Computed values

UCuAs2 (uranium copper arsenide) in P4/nmm, tetragonal, (1 0 0) surface plane, 3.9 Å slab | DFT-PBEsol | work function Φ: 4.80 eV
V2WCr3 intermetallic in Cmmm, orthorhombic, (1 0 0) surface plane, 6.2 Å slab | DFT-PBEsol | N(E) within ~0.2 eV of EF: 1.333 states/eV per atom
Zr5Te4 (zirconium telluride) in I4/m, tetragonal, point defect Co_Zr (12-fold site), 1/15 substitution | DFT-r2SCAN | N(E) within ~0.4 eV of EF: 0.533 states/eV per atom | spin polarization P close to the Fermi level: -0.56 % | total spin moment ms of the cell: 2.063 μB | max. atomic spin moment ms: 2.001 μB
CsVMo2O8 (cesium vanadium molybdenum oxide), (10-10) slab, thickness ≈ 15 Å, W substituted for the outermost Mo | DFT-HSE06 | magnetization M: 0.17 μ_B/atom
Sr3PbTe4 in P4/mmm | DFT-r2SCAN | ΔHf: -1.66 eV per atom
La2CrAl3 intermetallic in P63/mmc, hexagonal, (10-10) surface plane, 14.8 Å slab | DFT-HSE06 | work function Φ: 2.87 eV
WRhPt14 in P4/mmm, neutral Pt vacancy (site 1 of 5), 32-atom cell, from the pure elements | PET-OMAD-S (machine-learned potential) | formation enthalpy: 1.07 eV
filled beta-Mn-type Mo3NPd2, (0 0 1) surface plane, 5.1 Å slab | DFT-HSE06 | N(E) within ~0.2 eV of EF: 0.604 states/eV per atom
ZrIrRhIn intermetallic in I-4m2, tetragonal, point defect V_Rh⁰, 32-atom supercell, elemental reference states | DFT-HSE06 (remark: doubtful: it includes the strain energy of another functional's geometry) | formation enthalpy: 2.26 eV
CsNO2 in P3121, trigonal, point defect Ra_Cs, 1/9 substitution | PBE0 | calculated largest energy gap near the Fermi level: 2.986 eV | calculated E_LUMO − E_HOMO: 0.737 eV | total spin moment ms of the cell: 1 μB | max. atomic spin moment ms: 0.206 μB
Ti3TaCoAl5 intermetallic in P4mm, tetragonal | DFT-r2SCAN | unit-cell parameter a: 2.810 angstrom | c: 19.21 angstrom | volumetric mass density: 5.674 g cm⁻³ | avg. NN distance rNN: 2.700 angstrom | shortest nearest-neighbor distance: 2.442 angstrom
LaRuSi2 in P21/m, (010) surface, 6.1 Å film | DFT-PBEsol | work function Φ: 3.80 eV
Ca2SSe3Sn2 in I4/mmm, tetragonal | WC | ΔHf: -1.28 eV per atom
Zr6CoSn2 intermetallic in P-62m, hexagonal | DFT (LDA) | N(E) within ~0.4 eV of EF: 1.071 states/eV per atom
Zr4SnSe10 (zirconium tin selenide) in C2/m, monoclinic, 2D sheet, 2 layers thick | BEEF-vdW | calculated band gap: 0.39 eV
CaCuAs (calcium copper arsenide) in P-6m2, hexagonal | DFT (LDA) (remark: doubtful: it includes the strain energy of another functional's geometry) | ΔHf: -0.82 eV per atom
AuCu3 intermetallic in P63/mmc, hexagonal | DFT (LDA) | N(E) within ~0.4 eV of EF: 0.294 states/eV per atom
SrIrZn2 intermetallic in R3m, rhombohedral | r2SCAN+SOC (remark: doubtful) | N(E) within ~0.4 eV of EF: 0.461 states/eV per atom
WAlO4 (tungsten aluminum oxide) in C2/m, monoclinic, point defect As_O (site 3 of 3), 1/24 substitution | r2SCAN+D3(BJ) (remark: doubtful: it includes the strain energy of another functional's geometry) | substitution energy: 10.01 eV
SrNiCu2Ga4 in R-3m, (10-10) surface, 4.7 Å film | BEEF-vdW (remark: doubtful: it includes the strain energy of another functional's geometry) | surface energy per unit area: 0.83 J/m²
Ge3Ni4Si5Ti4 in Pm, monoclinic | vdW-DF2 | N(E) within ~0.4 eV of EF: 0.664 states/eV per atom
LiLa2FeO6 (lithium lanthanum iron oxide) in R-3, rhombohedral, point defect Bi_Fe, 1/4 substitution | DFT-PBEsol (remark: not the ground state) | substitution energy: 2.65 eV
TiVSi4 (titanium vanadium silicide) in C2/m, monoclinic, (0 0 1) surface plane, 7.1 Å slab | DFT-PBEsol | work function Φ: 4.42 eV
Sc4SbTe3 in C2/m, I substituting for Te (site 1 of 2), 1 in 18 | DFT (LDA) (remark: doubtful: it includes the strain energy of another functional's geometry) | substitution energy: 0.66 eV